First-principles data

## La₃PdGa₃Ge₂ [No. 189]
r2SCAN results
Pd NQCC (absolute value): 31.3 MHz
highest NQR transition frequency for Pd: 9.38 MHz
main component Vzz of the EFG tensor at Ga: -6.79 ×10²¹ V/m²
ηQ(Ga): 0.18
Ga NQCC (absolute value): 28.1 MHz
highest NQR transition frequency for Ga: 14.1 MHz

## Pd₃BiSb [No. 12]
r2SCAN results
Sb NQCC (absolute value): 251 MHz
highest NQR transition frequency for Sb: 75.1 MHz

## Mg2Ru2In [Cmmm]
r2SCAN results
Ru NQCC (absolute value): 38.2 MHz
highest NQR transition frequency for Ru: 10.4 MHz
main component Vzz of the EFG tensor at In: 26.7 ×10²¹ V/m²
ηQ(In): 0.78
In NQCC (absolute value): 499 MHz
highest NQR transition frequency for In: 78.9 MHz

## Cs₂FeCrS₄ [No. 70]
r²SCAN+rVV10 results
S NQCC (absolute value): 4.57 MHz
highest NQR transition frequency for S: 2.56 MHz